harmonic transition-state theory on optB88-vdW//rev-vdW-DF2 gives ring opening of adsorbed cyclo[C(CH₃)(NCH₃)N(CH₃)Si] to SiC(CH₃)(NCH₃)₂* on Ni(111) (remark: the same calculation in rev-vdW-DF2 missed its lab check on barriers; a bond is so stretched that an adsorbate may be little more than its pieces; probably too high; only an estimate, as no saddle converged; further bonds break past the saddle) a log10(k1/s⁻¹), forward step, T = 200 °C of 0.1, a log10(k1/s⁻¹), forward step, T = 300 °C of 2.3 and a log10(k1/s⁻¹), forward step, T = 400 °C of 3.9. harmonic transition-state theory on optB88-vdW//rev-vdW-DF2 gives HCOOH* → CHOH* + O* on EtCp-precovered Rh(211) (1.7 EtCp/nm²) (1.78 nm² cell) (remark: the same calculation in rev-vdW-DF2 missed its lab check on clean surfaces' barriers) a log10(k1/s⁻¹), forward step, T = 200 °C of 3.2, a log10(k1/s⁻¹), forward step, T = 300 °C of 4.7, a log10(k1/s⁻¹), forward step, T = 400 °C of 5.7 and a log10 of the reverse rate coefficient in s⁻¹ per surface site at 300 °C, for unit coverages of the reacting species of 2.1. harmonic transition-state theory on optB88-vdW//rev-vdW-DF2 gives CH₃CH(CH₃)OH* → CH₃C(CH₃)OH* + H* on Cp-precovered Ir(111) (1.9 Cp/nm²) (1.61 nm² cell) (remark: the same calculation in rev-vdW-DF2 missed its lab check on clean surfaces' barriers; the layer has a lower arrangement that the search missed; may be too fast, as any rise to the separated fragments isn't counted) a log10(k1/s⁻¹), forward step, T = 200 °C of 5.1, a log10(k1/s⁻¹), forward step, T = 300 °C of 6.4 and a log10(k1/s⁻¹), forward step, T = 400 °C of 7.4. harmonic transition-state theory on r²SCAN+rVV10//rev-vdW-DF2 predicts that the dissociation of Al(CH₃)₂Cl* into Al(CH₃)Cl* and CH₃* on the Al-terminated RuAl(100) slab precovered by CO at 11.2 per nm² (1.07 nm² cell) (remark: the same calculation in rev-vdW-DF2 missed its lab check on clean surfaces' barriers; the layer rearranges into a higher form than its reference, and a lower one may exist; the barrier may be far too high, as the top wasn't joined to the reactant; no saddle, as the path falls straight to the products; may be too fast, as any rise to the separated fragments isn't counted) has a log10(k1/s⁻¹), forward step, T = 200 °C of -21.9, a log10(k1/s⁻¹), forward step, T = 300 °C of -16.4, a log10(k1/s⁻¹), forward step, T = 400 °C of -12.6 and a log10 of the reactive sticking probability at 300 °C, assuming no blocking by the layer of -30.6.